Computed values

Compound & Space group & Functional & Enthalpy of formation [eV/atom] \\
\hline
t-PtBi2 & - & r²SCAN+rVV10 & -0.22 \\
Tm2Pd2Pb & P4/mbm & DFT-PBE & -0.84 \\
gamma-ZrH & - & DFT-r2SCAN & -0.49 \\
Li2HfS3 & C2/m & r²SCAN+rVV10 & -1.75 \\
FeCoOsSi & F-43m & DFT-r2SCAN & -0.28 \\
Y3Ni2Ge3Si & P-62m & DFT-r2SCAN & -0.83 \\
NaLiBa2As2 & Ibam & DFT-r2SCAN & -1.10 \\
SrMnTc2O6 & P42/nmc & r²SCAN+U & -2.18 \\